| Formula | System | Functional | Remark | Enthalpy at 298 K relative to the separated reactants [kJ/mol] |
|---|---|---|---|---|
| precursor complex in the gas-phase ligand metathesis of TaH2I3 with AlH3 giving TaH3I2 and AlH2I | singlet | r2SCAN-D4//ωB97X-D3(BJ) | not checked against measurements | -137.0 |